Calculated properties

- aluminum copper silver oxide (Al2CuAgO4) (space group P-6m2): GW (G0W0 from PBE) calculated band gap 1.95 eV